First-principles data

[TASK on r2SCAN geometries] ZnO in the P63mc structure containing 5.9×10²⁰ vanadium impurities per cubic centimeter on 1.39% of the zinc lattice positions, periodic array of neutral dopants, at the undoped r2SCAN lattice, no spin-orbit coupling (remark: not checked against measurements): Fermi level above the conduction band edge (undoped host with as many electrons in rigid bands) = 0.789 eV, density of states at the Fermi level (undoped host with as many electrons in rigid bands) = 1.4e+21 per eV per cm³
[HSE06 on r2SCAN geometries] non-crystalline In–Ga–Zn oxide with [In]:[Ga]:[Zn] = 5:1:3, H atom (neighbours Zn at 1.70 Å (which has 3 O), In at 1.94 Å (6 O); nearest O at 2.61 and 2.73 Å) at an O vacancy holding one H (charge +1; as H on metal; the missing O was bonded to 2 In and 2 Zn; nearest metals In at 1.9 Å, Zn at 2.0 Å, Zn at 2.4 Å, In at 2.6 Å and Ga at 3.5 Å) (remark: such values missed their lab check, which had only other elements; a learned potential made the glass): quadrupole coupling C_Q of ²H = 0.065 MHz, field-gradient asymmetry η = 0.10
[B3LYP-D4/C-PCM] scission of the Hf–O linkage in Hf(OH)3–OY(OH)2(H2O) (cluster representing doped or mixed HfO2) by the HF2⁻ anion in water, 3 further explicit waters, etchant at 1 mol/L, a path on which the metal first binds the new group (remark: this method missed its lab check; the metal has fewer neighbors than in many solids, so may react far more easily than its film; the metal may hold too few waters; ωB97M-V's barriers on metals are below measured ones; forms with a further bridge, which can be much lower, were left out): Gibbs energy rise at 25 °C (between the two points that set ωB97M-V's barrier) = 78.0 kJ/mol
[PBEsol ΔSCF on r2SCAN+rVV10 geometries] hydroxylated m-ZrO2(-111) at a bridging OH coverage of 4.5 nm⁻², C atom (bonded to H and 2 C, and to Zr of the surface) of intact adsorbed MgCp2, coverage 0.75 per nm² (remark: not checked against measurements; partly dissociated, with a bond stretched by over 18%; a bond of the surface opens): core-level C 1s binding-energy shift (relative to C bonded to H, 2 C and Mg in gaseous MgCp2) = -1.94 eV
[HSE06] zinc-blende BN, Be(B)-C(B) associate, in its lowest form at each charge (remark: not checked against measurements): change in formation energy at a hydrostatic volume change of -1.5% (charge 0) = 38 meV, change in formation energy at a hydrostatic volume change of +1.5% (charge 0) = -39 meV, change in formation energy at -2% biaxial strain in the (001) plane in the most favourable orientation (charge 0) = 58 meV, change in formation energy at +2% biaxial strain in the (001) plane in the most favourable orientation (charge 0) = -114 meV, change in formation energy at -1% strain under uniaxial stress along [110] in the most favourable orientation (charge 0) = 15 meV, change in formation energy at +1% strain under uniaxial stress along [110] in the most favourable orientation (charge 0) = -33 meV
[rev-vdW-DF2] decomposition of surface-bound Pt(cyclo-CH2CH2CHCHCH2CHCHCH) to adsorbed Pt and adsorbed cyclo-CH2CH2CHCHCH2CHCHCH on platinum (111) (remark: the saddle has no imaginary mode on a rigid slab; the barrier may be too low, as DFT didn't follow the whole path; the barrier may be far too high, as the path may not begin at the reactant's lowest pose; DFT didn't follow the whole path): Pt-C distance in the transition state (breaking bond) = 2.69 Å, net Bader charge on the adsorbate in the transition state = 0.15 e, zero-point correction to the forward barrier = -0.03 eV
[RPBE] Ti substitution for Al at the coincidence-lattice interface between RuAl(110) and O-terminated α-quartz SiO2(0001), one solute atom per 1.26 nm², matched at 10:6 surface cells, rotated by 0°, SiO2 strained by 1.1% and -1% (remark: the same calculation in r2SCAN missed its lab check; an idealized interface, with no sites tried inside the SiO2; the partner has distorted; the host has moments that may be an artifact; the interface was relaxed in a higher electronic state; the conductor would break within itself first; the fracture surfaces are metastable; the bare oxygen-rich face may have a lower form): Rice-Wang change in the work of separation per solute atom (negative if embrittling) (solute on the RuAl fracture surface) = 0.57 eV
[ωB97X-D3(BJ)] gas-phase reaction Ir(Me-amd)(CO)2 + Si2H6 → Ir(Me-amd)(SiH3)2(CO)2, Me-amd: N,N'-dimethylacetamidinate: Si-Si distance (broken bond, in the product) = 3.14 Å, Si-Si Mayer bond order (broken bond, in the product) = 0.13, Ir-Si distance (shorter new bond in the product) = 2.37 Å, Ir-Si Mayer bond order (shorter new bond in the product) = 0.87, Ir-Si distance (longer new bond in the product) = 2.39 Å, Ir-Si Mayer bond order (longer new bond in the product) = 0.79